DFT results

With PBE0-D3(BJ)//ωB97X-D3(BJ), we obtain for the product complex of the gas-phase ligand exchange Al(CH3CH(CH3)O)(CH3)2 + Ga(CH3)3 → Al(CH3)3 + Ga(CH3CH(CH3)O)(CH3)2 (singlet spin state) (remark: not checked against measurements) an enthalpy at 298 K relative to the separated reactants of -110.7 kJ/mol.
With rev-vdW-DF2, we obtain for CH2C(O)CHCHCHCH adsorbed on Pt(111) a net Bader charge on the adsorbate of -0.04 e, a work function change on adsorption (one adsorbate per 1.29 nm²) of -0.48 eV and a highest harmonic wavenumber of the adsorbate of 3051 cm-1.
With HSE06, we obtain for V_O near the a-La2O3/a-HfO2 interface (a-La2O3 side, 4.9 Å from interface 1, site with 4 La nearest neighbors) (remark: one site in one model) a net spin moment (charge state -1) of 1 μB, a shortest distance across the vacancy, La-La (charge state -1) of 3.75 Å and a largest Hirshfeld spin of one atom, on La (charge state -1) of 0.27 μB.
With r²SCAN, we obtain for an O atom (bonded to 1 In, 1 Ga and 1 Zn; 3.03 Å from the defect) at an O vacancy holding one H (charge -1; as H on metal; the missing O was bonded to 2 In, 1 Ga and 1 Zn; nearest metals Zn at 2.0 Å, In at 2.2 Å, In at 2.3 Å, Ga at 2.5 Å and Ga at 3.3 Å) in amorphous In-Ga-Zn-O (In:Ga:Zn = 4:1:1) (remark: not checked against measurements; a learned potential made the glass; it may ionize in a larger cell; metals trap two of the electrons, and in HSE06 such forms are almost never as stable as charge +1; without the cell's charged background, about 0.2 eV higher per unit of positive charge; with the core hole its sign may differ) an initial-state O 1s binding-energy shift (relative to its element's mean in the defect-free film) of -0.34 eV and an initial-state O 1s binding-energy shift (relative to the same atom without the defect) of -0.19 eV.
Calculations on a single Mn adatom on the Ir(100) surface with transition-state theory on RPBE with r2SCAN+rVV10's prefactor (remark: the same calculation in r2SCAN+rVV10 missed its lab check on barriers) yield a rate per path of hopping in the easiest direction (25 °C) of 5.4 s⁻¹, a rate per path of hopping in the easiest direction (100 °C) of 1300 s⁻¹, a rate per path of hopping in the easiest direction (250 °C) of 660000 s⁻¹ and a rate per path of hopping in the easiest direction (400 °C) of 2.1e+07 s⁻¹.
With PBEsol on HSE06 geometries, we obtain for Mo_Ti in antiferrodistortive SrTiO3 (charge -1, spin 3/2, about C4h symmetry, nucleus: Mo with 6 O at 2.02 Å, part of the defect and with the most spin) (remark: transition-metal guests' couplings missed their lab check; some of the distortion may be the host's own; the orbital term is left out, and may be large) an isotropic ⁹⁵Mo hyperfine coupling a of 40.6 MHz and an axial ⁹⁵Mo hyperfine coupling b (A∥ = a + 2b) of 0.05 MHz.
With r2SCAN molecular dynamics, we obtain for the recoil ejection of MgF2 from the surface of clean MgO(100) after replacing O with 2 F at 0.7 nm⁻² (E_kick = 11.7 eV away from the surface along its normal, on MgF2 as a whole incl. bridging ligands, single run, 4 Mg-O and 5 F-Mg anchoring bonds, Mg 1.41 Å below the topmost atom, 1.41 nm² cell, 0 K) a largest displacement in the slab (as the MgF2 comes clear) of 0.67 Å.
Calculations on an ordered monolayer of the phosphonic acid C6H6F9O3P (R-PO(OH)2 → RPO3H* + H*, R = 1H,1H,2H,2H-perfluorohexyl, H* on a surface anion) on pristine m-ZrO2(-111) (3.38 molecules/nm², 3 per cell) with rev-vdW-DF2 (remark: this kind of calculation missed its lab check; such tilts were far too large) yield a mean tilt of the tails from the surface normal of 39.7 degrees.
With optB88-vdW//rev-vdW-DF2, we obtain for the reaction cyclo[CH(SiI3)CHCHCHCH]* → (Cp)* + SiI3* on Ni/Si-terminated NiSi(010) (axes b < a < c) (remark: the same calculation in rev-vdW-DF2 missed its lab check) an activation barrier from the adsorbed reactant of 0.98 eV and an energy of the transition state relative to the gas-phase reactant of -1.53 eV.
Calculations on the gas-phase dissociative electron attachment e⁻ + SbH2(NEt2) → SbH(NEt2)⁻ + H with B2GP-PLYP-D3(BJ)//ωB97X-D3(BJ) (remark: not checked against measurements) yield a thermochemical threshold energy at 0 K of 1.49 eV.
With r²SCAN, we obtain for interstitial H near the interface of Al2O3 on Si(001) (0.8 Å into the Si from interface 1, the upper (001) face of Si against Al2O3, bonded to 1 O at charge +1, bonded to 1 Si at charge -1) (remark: one site in one model; shallow levels aren't counted; its depth differs with its charge) a stable charge across the gap of Si of 1 e.
Calculations on the aqueous deprotonation reaction [Ba(NO3)(H2O)8]⁺ → [Ba(NO3)(OH)(H2O)7] + H⁺ (ligand, in any protonation state: nitrate) with r2SCAN-D4/SMD//B3LYP-D4 with 12 explicit outer waters (remark: the same calculation in ωB97M-V/SMD missed its lab check; the method's mean absolute error on like measurements is 2.6 log units) yield a pKa at 25 °C of 16.1.
Calculations on an O atom (bonded to 4 Zn; 2.88 Å from the defect) at an O vacancy (charge +2; the missing O was bonded to 1 Ga and 3 Zn; nearest metals Zn at 2.3 Å, Zn at 2.4 Å, Zn at 2.5 Å, Ga at 3.1 Å and Zn at 3.4 Å) in amorphous Ga-Zn oxide (Ga:Zn = 1:5) with HSE06 on r2SCAN geometries (remark: such values missed their lab check; a learned potential made the glass; includes a lasting rearrangement of the glass) yield a quadrupole coupling C_Q of ¹⁷O of -0.89 MHz.
Calculations on an ordered monolayer of the thiol C6HF5S (R-SH → RS* + ½ H2, R = pentafluorophenyl) on clean TiN(100) (2.8 molecules/nm², 1 per cell) with rev-vdW-DF2 (remark: not checked against measurements) yield a reaction energy per molecule (from the uncoated surface and the gas, negative if favourable) of -1.72 eV, a reaction energy per area (from the uncoated surface and the gas, negative if favourable) of -4.8 eV/nm² and a work function of the uncoated surface of 3.19 eV.
With PBEsol, we obtain for F_S–N_S in 2H-MoS2 in P63/mmc (2H phase, experimental lattice constants, charge state 0, C_3v symmetry) a mean distance from N to 3 Mo neighbours (for the defect's N) of 1.971 Å and a mean distance from F to 3 Mo neighbours (for the defect's F) of 2.270 Å.
With PBEsol ΔSCF on r2SCAN+rVV10 geometries, we obtain for a surface F atom (bonded to Al; accepting an H bond from N; 0.1 Å below the adsorbate-free surface's top heavy atom; F-Al 1.68 Å) beside intact adsorbed NH3 on AlN(0001), with three F for every four top Al atoms (coverage 1.00 per nm²) (remark: its lab check passed, but had no case like this; the slab has an unscreened polarization field; the slab's own field lowers the top's lines by roughly 0.55 eV against the substrate's; a bond of the surface opens) a core-level F 1s binding energy (from the vacuum level of the adsorbate-free surface, calibrated to one measured line) of 690.95 eV.
With r2SCAN ΔSCF on HSE06+D3(BJ) geometries, we obtain for a Hf atom (bonded to 7 O at 2.06 to 2.27 Å; 3.0 Å from the defect's centre; 2.9 Å into the amorphous HfO2 from the interface) at interstitial H (charge +1; 5.4 Å into the amorphous HfO2 from the interface) in a stack of amorphous HfO2 on single-layer MoS2 (remark: atoms' shifts narrowly missed their lab check; one small model of the interface; the frozen core made Hf's shifts 21% too large in test molecules) a core-level Hf 4f binding-energy shift (relative to the same atom without the defect) of 0.43 eV.
With r²SCAN, we obtain for the N-for-O substitution in amorphous In-Ga oxide with 1 In to every 5 Ga (site-averaged) (remark: a learned potential made the glass; not checked against measurements, and a related check on crystals missed) a transition level above valence band (+1/-1) of 1.03 eV.
With r²SCAN, we obtain for Li_Zn–Li_i in ZnO (charge 0, Cs symmetry, local vibrational mode: the 7th highest of 8, in a phonon gap) (remark: its lab check passed, but had no case like this; the structure may be metastable in r2SCAN) an isotope shift of the harmonic wavenumber (⁶Li in place of ⁷Li at both of the defect's Li) of 3.2 cm-1 and an isotope shift of the harmonic wavenumber (¹⁸O in place of ¹⁶O at an O 1.81 Å from the defect's Li) of -6.5 cm-1.
Calculations on a Zn atom (bonded to 5 O at 1.97 to 2.13 Å) in gallium zinc oxide (amorphous, 2 Ga per 1 Zn) (defect-free, melt-quenched sample 7) with r²SCAN (remark: such values missed their lab check; a learned potential made the glass) yield a quadrupole coupling C_Q of ⁶⁷Zn of 17.0 MHz and a field-gradient asymmetry η of 0.38.
Calculations on Ge_O in IrO2 in P42/mnm with r²SCAN (remark: not checked against measurements) yield a solution energy (against bulk Ge and O2) of 5.39 eV.
With r²SCAN, we obtain for an O atom (bonded to 2 In and 1 Ga; to 1 In and 2 Ga without the defect; 3.20 Å from the defect) at an O vacancy holding one H (charge -1; as H on metal; the missing O was bonded to 3 Ga; nearest metals Ga at 1.6 Å, Ga at 2.1 Å, Ga at 2.9 Å, In at 3.1 Å and In at 3.4 Å) in indium gallium oxide (amorphous, 1 In per 2 Ga) (remark: not checked against measurements; a learned potential made the glass; metals trap two of the electrons, and in HSE06 such forms are almost never as stable as charge +1; includes a lasting rearrangement of the glass; without the cell's charged background, about 0.2 eV higher per unit of positive charge; with the core hole its sign may differ) an initial-state O 1s binding-energy shift (relative to its element's mean in the defect-free film) of -0.15 eV and an initial-state O 1s binding-energy shift (relative to the same atom without the defect) of -0.36 eV.
With r2SCAN-D4/SMD//B3LYP-D4, we obtain for the aqueous cleavage of the In-N bond of In(OH)2(H2O)-NHIn(OH)2(H2O) (a cluster model of InN) by OH⁻ (3 further explicit waters, etchant at 1 mol/L, hydrolysis) (remark: this method missed its lab check; includes the metal's uptake of water; the metal may hold too few waters; forms with a further bridge, which can be much lower, were left out) a Gibbs energy of the reactant complex relative to the separated reactants (25 °C) of -63.5 kJ/mol, a Gibbs energy of the transition state relative to the separated reactants (In-N breaks and H transfer, 25 °C) of -7.2 kJ/mol and a Gibbs energy of the product complex relative to the separated reactants (25 °C) of -77.0 kJ/mol.
Calculations on SrZrO3 perovskite (1 Ca_Zr + 1 O vacancy per 8 f.u.) (minimum-energy configuration among those examined, symmetry P1, at zero applied stress) with PBEsol (remark: not checked against measurements) yield a lowest zone-center optical phonon (39-atom cell, no LO-TO splitting) of 38 cm-1 and a highest zone-center optical phonon (39-atom cell, no LO-TO splitting) of 787 cm-1.